First-principles data

Calculations on the (100) surface of MgSnP (space group P4/nmm) (4.4 Å film) with r2SCAN+SOC (remark: doubtful) yield a D(E) averaged from about 0.2 eV below to about 0.2 eV above EF of 0.198 states/eV per atom.

With DFT-PBEsol, we obtain for a (100) film of Mg₃Hf₂TiN₆ (~13 Å thick, indexed on the ordered crystal's axes, outermost Mg replaced by Mn) a magnetization M of 0.31 μB per atom.